Within r²SCAN, MoRu2Zn (space group P4/mmm) is found to have a nearest neighbours (Ru–Zn) of 2.63 Å and a nearest neighbours (Mo–Ru) of 2.64 Å.
Zr6ZnAl (space group P4/mmm) was studied in r²SCAN, where its nearest neighbours (Zr–Al) equals 3.08 Å, its nearest neighbours (Zr–Zn) equals 3.08 Å and its nearest neighbours (Zr–Zr) equals 3.08 Å.
LaCo2GaN (space group Cmcm, no. 63) was studied in r²SCAN, where its nearest neighbours (Co–N) equals 1.81 Å, its nearest neighbours (Co–Ga) equals 2.46 Å and its nearest neighbours (La–N) equals 2.68 Å.
SrCuScTeSe2 (space group Cmcm, no. 63) was studied in r2SCAN+rVV10, where its nearest neighbours (Cu–Se) equals 2.42 Å, its nearest neighbours (Cu–Te) equals 2.58 Å, its nearest neighbours (Sc–Se) equals 2.76 Å and its nearest neighbours (Sr–Se) equals 3.14 Å.
TiTa2Al (space group P4/mmm) was studied in r²SCAN, where its nearest neighbours (Ta–Ta) equals 2.77 Å and its nearest neighbours (Ti–Al) equals 2.77 Å.
Within r²SCAN, Li2US3 (space group C2/m, no. 12) is found to have a nearest neighbours (Li–S) of 2.66 Å and a nearest neighbours (U–S) of 2.69 Å.
Within r²SCAN, TiTaMoRu (space group F-43m, no. 216) is found to have a nearest neighbours (Ta–Mo) of 2.72 Å, a nearest neighbours (Ti–Mo) of 2.72 Å and a nearest neighbours (Ti–Ru) of 2.72 Å.
MnTa2Se4 (space group C2/m, no. 12) was studied in r²SCAN, where its nearest neighbours (Ta–Se) equals 2.59 Å and its nearest neighbours (Mn–Se) equals 2.61 Å.
CrTiSe3 (space group P21/m) was studied in r²SCAN, where its nearest neighbours (Cr–Se) equals 2.50 Å and its nearest neighbours (Ti–Se) equals 2.50 Å.
HfMnB4 (space group P6/mmm, no. 191) was studied in r²SCAN, where its nearest neighbours (B–B) equals 1.78 Å, its nearest neighbours (Mn–B) equals 2.33 Å and its nearest neighbours (Hf–B) equals 2.48 Å.
SrRu2SiP (space group I4mm, no. 107) was studied in r²SCAN, where its nearest neighbours (Ru–P) equals 2.32 Å, its nearest neighbours (Ru–Si) equals 2.35 Å and its nearest neighbours (Sr–P) equals 3.30 Å.
Within r²SCAN, half-Heusler HfCoSb is found to have a nearest neighbours (Co–Sb) of 2.61 Å and a nearest neighbours (Hf–Co) of 2.61 Å.
Within r²SCAN, Mn2Co2Al7 (space group C2/m, no. 12) is found to have a nearest neighbours (Mn–Al) of 2.43 Å and a nearest neighbours (Co–Al) of 2.46 Å.
Within r2SCAN+rVV10, Sr2Sb2O2Te3 (space group C2/m) is found to have a nearest neighbours (Sb–O) of 1.98 Å, a nearest neighbours (Sr–O) of 2.50 Å and a nearest neighbours (Sb–Te) of 3.02 Å.
Within r²SCAN, LaNiPdZn (space group R3m, no. 160) is found to have a nearest neighbours (Ni–Zn) of 2.50 Å, a nearest neighbours (Pd–Zn) of 2.57 Å and a nearest neighbours (La–Ni) of 2.92 Å.
Within r²SCAN, BaAlNbO5 (space group C2/c, no. 15) is found to have a nearest neighbours (Al–O) of 1.78 Å, a nearest neighbours (Nb–O) of 1.95 Å and a nearest neighbours (Ba–O) of 2.59 Å.
Rb3NaNp2Te6 (space group C2/m, no. 12) was studied in r2SCAN+rVV10, where its nearest neighbours (Np–Te) equals 3.07 Å, its nearest neighbours (Na–Te) equals 3.24 Å and its nearest neighbours (Rb–Te) equals 3.55 Å.
Within r2SCAN+rVV10, Ba3Th2ZrAs6 (space group C2/m, no. 12) is found to have a nearest neighbours (Zr–As) of 2.84 Å, a nearest neighbours (Th–As) of 2.98 Å and a nearest neighbours (Ba–As) of 3.27 Å.
Mg12RuIn6 (space group R-3, no. 148) was studied in r²SCAN, where its nearest neighbours (Mg–Ru) equals 2.86 Å, its nearest neighbours (Ru–In) equals 2.95 Å and its nearest neighbours (Mg–In) equals 2.96 Å.
Mg4Ni3Cu (space group P4/mmm, no. 123) was studied in r²SCAN, where its nearest neighbours (Mg–Ni) equals 2.62 Å and its nearest neighbours (Mg–Cu) equals 2.65 Å.
Cs6Te2Se (space group Immm, no. 71) was studied in r2SCAN+rVV10, where its nearest neighbours (Cs–Se) equals 3.64 Å and its nearest neighbours (Cs–Te) equals 3.81 Å.
Within r²SCAN, Hf6Ga2As (space group P-62m, no. 189) is found to have a nearest neighbours (Hf–As) of 2.68 Å and a nearest neighbours (Hf–Ga) of 2.78 Å.
Fe14ZnAl (space group P4/mmm, no. 123) was studied in r²SCAN, where its nearest neighbours (Fe–Fe) equals 2.46 Å, its nearest neighbours (Fe–Zn) equals 2.50 Å and its nearest neighbours (Fe–Al) equals 2.52 Å.
Within r²SCAN, CaMgPuN3 (space group P21/m, no. 11) is found to have a nearest neighbours (Pu–N) of 2.14 Å, a nearest neighbours (Mg–N) of 2.28 Å and a nearest neighbours (Ca–N) of 2.37 Å.
Within r²SCAN, Rb2LiScF6 (space group Fm-3m) is found to have a nearest neighbours (Sc–F) of 2.02 Å, a nearest neighbours (Li–F) of 2.13 Å and a nearest neighbours (Rb–F) of 2.94 Å.
C24H32Cl4N8O2Pt (space group P-1, no. 2) was studied in r2SCAN+rVV10, where its nearest neighbours (Pt–Cl) equals 2.33 Å.
Within r²SCAN, Ag2Au5Zn (space group I4/mmm, no. 139) is found to have a nearest neighbours (Au–Au) of 2.86 Å, a nearest neighbours (Au–Zn) of 2.86 Å and a nearest neighbours (Ag–Ag) of 2.87 Å.
Within r²SCAN, ScNi2Zn (space group I4/mmm, no. 139) is found to have a nearest neighbours (Ni–Zn) of 2.59 Å and a nearest neighbours (Sc–Ni) of 2.59 Å.
Rb6AlSb3 (space group P21/m, no. 11) was studied in r2SCAN+rVV10, where its nearest neighbours (Al–Sb) equals 2.60 Å, its nearest neighbours (Rb–Rb) equals 3.57 Å and its nearest neighbours (Rb–Sb) equals 3.63 Å.
Au2AlTe3 (space group Cc) was studied in r2SCAN+rVV10, where its nearest neighbours (Al–Te) equals 2.62 Å and its nearest neighbours (Au–Te) equals 2.67 Å.
NaZn3(CO3)4 (space group R32) was studied in r²SCAN, where its nearest neighbours (C–O) equals 1.27 Å, its nearest neighbours (Zn–O) equals 2.01 Å and its nearest neighbours (Na–O) equals 2.41 Å.
Within r²SCAN, Ag2Pt2US6 (space group C2/m, no. 12) is found to have a nearest neighbours (Pt–S) of 2.35 Å, a nearest neighbours (Ag–S) of 2.51 Å and a nearest neighbours (U–S) of 2.54 Å.